compound & space group & case & method & average distance from each atom to its closest neighbor [angstrom] & film thickness measured between the outermost atomic centers [angstrom] & smallest interatomic separation [angstrom] \\
\hline
NbFr$_{2}$SeBr$_{5}$(100) surface & I4mm & thickness t = 15.1 Å & HSE06 & 2.813 & 15.25 & 2.302 \\